DFT results

TASK predicts that interstitial O near the interface of Al2O3 on cation-terminated In0.5Ga0.5As(001) (0.7 Å into the In0.5Ga0.5As from interface 2, the lower cation-terminated (001) face of In0.5Ga0.5As against Al2O3, bonded to 1 Al + 1 Ga + 1 In at charge 0, bonded to 1 Al + 1 Ga at charge -2) (remark: one site in one model; one charge is only metastable; the defect moves or rebonds away from this site; the same calculation in HSE06 missed its lab check) has a 0/-1 CTL relative to the In0.5Ga0.5As VBM of 1.13 eV.